[RPBE] (10-11)-oriented Pd6S surface (space group P-31c): work function Φ = 4.54 eV
[r2SCAN+rVV10] Ba3Sn2 (space group R-3) (remark: the magnetic order is undecided): net magnetic moment μ = 0.06 Bohr magnetons per atom
[DFT (r2SCAN)] (010)-oriented Sr8Ga8O19 surface (space group Cm): surface energy σ = 1.48 J/m2
[RPBE] In5Sn2Bi5 (space group C2/m) (remark: +0.83 eV on another face): ΔE_O* − ΔE_CO* from RPBE = 0.49 eV
[DFT (r2SCAN)] SrMg (space group Pm-3m): atomic volume = 37.0 Å³/atom
[DFT (r2SCAN)] HfAg (space group Cmcm): ρ = 12.07 g cm⁻³, cohesive energy = 4.52 eV atom⁻¹, DOS at the Fermi level = 0.892 per eV per atom
[DFT (r2SCAN)] CaPdZn (space group Pnma): bulk modulus B = 72 GPa
[DFT-PBEsol] CuHg2GaSe4 (space group I-42m): ρ = 7.08 g cm⁻³, energy relative to the most stable decomposition products = 14 meV per atom, DOS at the Fermi level = 0.01 per eV per atom
[a constant relaxation time in r2SCAN with spin-orbit coupling] ScInTe3 (space group Cmc2_1), temperature: 300, doping: 20: constant-relaxation-time thermoelectric power for 10²⁰ electrons/cm³ at 300 K = -160 μV K⁻¹, S (p-type, 10²⁰ cm⁻³, 300 K, constant τ) = 76 μV K⁻¹
[DFT (r2SCAN)] In3S4 (space group I-43m): bulk modulus B = 54 GPa
[DFT (r2SCAN)] CaPt5As (space group R-3): net magnetic moment μ = 0.00 Bohr magnetons per atom
[DFT (r2SCAN)] (1-10)-oriented Ba13Nb14O42 surface (space group P-1): surface energy σ = 1.27 J/m2